[DFT (r2SCAN)] glassy InGaZnO4, O atom (bonded to 1 Ga and 3 Zn; 3.26 Å from the defect) at an O vacancy holding one H (charge -1; as H on metal; the missing O was bonded to 3 In and 1 Zn; nearest metals In at 2.1 Å, Zn at 2.3 Å, In at 2.5 Å, In at 2.8 Å and Ga at 3.0 Å) (remark: not checked against measurements; a learned potential made the glass; it may ionize in a larger cell; metals trap two of the electrons, and in HSE06 such forms are almost never as stable as charge +1; includes a lasting rearrangement of the glass; without the cell's charged background, about 0.2 eV higher per unit of positive charge; with the core hole its sign may differ): initial-state O 1s binding-energy shift (relative to its element's mean in the defect-free film) = 0.33 eV, initial-state O 1s binding-energy shift (relative to the same atom without the defect) = 0.07 eV